Simulation summary

compound, symmetry, system, theory, remark, result
CoPd2Ni2, R3m, -, EAM (force field), -, shear modulus (Hill average) 53.03 GPa; Young's modulus (Hill average) 143.0 GPa; elastic constant C11 246.2 GPa; elastic constant C12 121.4 GPa; elastic constant C13 104.2 GPa; elastic constant C33 260.9 GPa
ordered GeS0.25Se0.25Te0.5, Pm, -, LDA, doubtful, electron effective mass 0.34 electron masses
HfNbCN, R3m, 4 + 4 superlattice, r2SCAN, -, density of states within about 0.4 eV of the Fermi level 0.313 states/eV per atom
ordered PbSnSeTe0.5S0.5, P4/mmm, 3 + 3 superlattice, SevenNet-l3i5 (machine-learned potential), -, volume 30 Å³ per atom
Mg3P2 (magnesium phosphide), Pn-3m, -, PBE, -, electron effective mass 0.30 electron masses
Li4Ag2BiSb, P-4m2, 1 + 1 superlattice, PBEsol, -, formation energy -0.4 eV per atom
ZrSeTe, -, "freestanding sheet, two layers, turned 180°, Se over Zr", PBE+D3(BJ), doubtful, work function 4.9 eV
TiNiSi, F-43m, -, PBEsol, -, formation energy -0.8 eV per atom